DFT results

## amorphous SiCN:H dielectric whose H atomic fraction is 39% (represented by Si36N22C28H54), reaction Si-H + H2S → Si-SH + H2 of one molecule with one Si-H bond, mean of representative bonds, n = 3
r²SCAN on r²SCAN+rVV10 geometries results
remark: the same calculation in r2SCAN+rVV10 missed its lab check on reaction energies; the glass is a bond-switching model
reaction energy (relative to the gas-phase molecule and pristine glass, by-product in the gas phase, negative if exothermic): -0.13 eV